Formula; Symmetry; System; Functional; Remark; Result
Y4AgHg3; I4/mmm; -; r2SCAN+rVV10; -; total magnetic moment per atom 0.00 μB per atom
BiSrO₂Cl; Cmcm, #63; -; r2SCAN+rVV10; -; bulk modulus K 50 GPa
Cu₅Ni₇ (021); Pmm2, #25; -; r2SCAN; -; specific surface energy 1.99 J/m^2
HgNa₃F₇ (100); Cm, #8; -; r2SCAN; -; specific surface energy 0.19 J/m^2
InTi₂C; P6₃/mmc, #194; -; r2SCAN; -; "ω_p,mid/ω_p,max (principal values) 1; solar absorptivity of a planar surface 48 %; luminous transmittance in daylight (10 nm film) 22 %; plasmonic figure of merit −ε′/ε″ at 633 nm 0.00; reflectance at 633 nm 52 %; reflectance difference between polarizations at 633 nm 6 points"
cobalt antimony sulfide; P2₁3, #198; temperature: 600, carriers: electrons, doping: 19; phonons at Γ and the response to a field (r2SCAN+rVV10); -; "static dielectric constant used in AMSET 26.7; effective polar phonon energy 32 meV"
In₃Se₄; R3̄m, #166; -; anisotropic Eliashberg theory in PBEsol; -; anisotropic Eliashberg T_c 0.4 K
huntite-type cerium scandium borate; -; -; r2SCAN; -; "mass per unit volume 3.83 g/cc; signed distance to the hull of all other phases (positive above) -6 meV atom⁻¹; cohesive energy of the solid 7.03 eV/atom"
ZrLu₂O₅; C2/m, #12; -; r2SCAN; -; "mass per unit volume 8.19 g/cc; signed distance to the hull of all other phases (positive above) 56 meV atom⁻¹; cohesive energy of the solid 7.34 eV/atom"
Zr₇O₁₁N₂; P1, #1; -; HSE06; -; total magnetic moment per atom 0.00 μB per atom
PdHf₂ (101); I4/mcm, #140; -; r2SCAN; -; WF 3.83 eV
Ag₄Na₃Sb₄ (015); Immm, #71; -; r2SCAN+rVV10; -; specific surface energy 0.63 J/m^2
SnSe2; R-3m; -; PBEsol, with HSE06's band energies; -; "electron momentum scattering time 26 fs; mobility of electrons along the most favourable axis, calculated with full matrix elements 150 cm²/(V s); thermopower magnitude at an electron density of 10¹⁸ cm⁻³ from the same model 420 μV K⁻¹; DOS effective mass m*_d of electrons with HSE06 band energies 0.74 mₑ; electron mobility perpendicular to the c axis 150 cm²/(V s); product of the electron mobility and the 3/2 power of the relative DOS effective mass 87 cm²/(V s)"
Ca4LaTe5; I4/mmm; -; r2SCAN; -; bulk modulus K 44 GPa
Sn₃Te₄; R3̄m, #166; -; r2SCAN+rVV10; -; "mass per unit volume 6.44 g/cc; signed distance to the hull of all other phases (positive above) -1 meV atom⁻¹; cohesive energy of the solid 3.17 eV/atom; electronic DOS g(E_F) 0.56 per eV per atom"
Sr₅As₃Cl; P6₃/mcm, #193; -; AMSET without the carriers' screening of phonons (r2SCAN's bands fitted to HSE06's, with spin-orbit coupling); -; "AMSET hole drift mobility at T = 600 K 32 cm²/(V s); AMSET power factor S²σ at optimal hole doping at 600 K 2.4 μW/(cm K²); thermoelectric power from AMSET for 10¹⁹ holes/cm³ at 600 K 208 μV K⁻¹; figure of merit zT at 600 K and optimal hole doping, using an assumed value of κ_l 0.13; second-best-axis μ_p at 600 K computed with AMSET 17 cm²/(V s); intrinsic hole–polar-phonon scattering rate at 600 K 241.2 per ps"
HfPd2; I4/mmm; -; r2SCAN; -; V/N 16.8 Å³ per atom
OsGaO₄; I4₁md, #109; -; r2SCAN; -; "mass per unit volume 8.57 g/cc; signed distance to the hull of all other phases (positive above) 0 meV atom⁻¹; cohesive energy of the solid 5.18 eV/atom"
FeMg₃O₄; C2/m, #12; temperature: 300; HSE06; -; "HSE06-BTE ratio of four-phonon to total scattering for heat-conducting modes at room temperature 7.3 %; phonon MFP at 50% of cumulative κ_L at room temperature from the HSE06 Boltzmann transport equation 41.4 nm"
Ca₂C; P4/mmm, #123; -; r2SCAN; -; calculated energy band gap 0.00 eV
TaSmN₂; P6₃/mmc, #194; -; r2SCAN; -; "reflectance difference between polarizations at 633 nm 6 points; mean interband contribution to Im ε between 800 and 2500 nm 13.5; average 700–1350 nm optical absorption per particle volume for a small spherical nanoparticle in water 3.06 μm² per μm³; average 400–700 nm optical absorption per particle volume for a small spherical nanoparticle in water 17.8 μm² per μm³"
BaCd2O3; Immm; -; r2SCAN; -; formation energy from the elements -1.77 eV/atom
Y5BiP4; I4/m; temperature: 300; Boltzmann equation in r2SCAN+rVV10; "without scattering by electrons; metallic, and in good metals electrons carry most of the heat; the lattice part leaves out scattering by electrons, so may be too high"; "average lattice thermal conductivity at room temperature (r2SCAN+rVV10) 7.81 W/m·K; minimum over directions of the lattice thermal conductivity κ_l at room temperature from r2SCAN Boltzmann transport 6.30 W/m·K; ratio of largest to smallest principal lattice thermal conductivity at room temperature from the phonon Boltzmann equation at the r²SCAN level 1.72"
Al₂CuAgSe₄; I4̄, #82; -; r2SCAN; -; "mass per unit volume 4.87 g/cc; signed distance to the hull of all other phases (positive above) 11 meV atom⁻¹; cohesive energy of the solid 3.74 eV/atom"